Computed values

SG4 run on Zr3Pd12In (P4/mmm), V_Zr^{0} (site 1 of 2), 32-atom simulation cell, with respect to the elemental phases (remark: doubtful: it includes the strain energy of another functional's geometry) finished: defect formation energy = 5.26 eV
DFT-LDA run on h-BN finished: calculated widest gap near the Fermi level = 4.026 eV, calculated gap between filled and empty levels = 4.026 eV; vs lab value: band gap = 6.0 eV (hexagonal, direct)